[DFT (PBEsol)] KAg4In6 in P-6m2: calculated band gap = 0.00 eV
[DFT (PBEsol)] rhombohedral scandium gallium aluminum oxide (Sc2GaAlO6) in R3: calculated band gap = 4.76 eV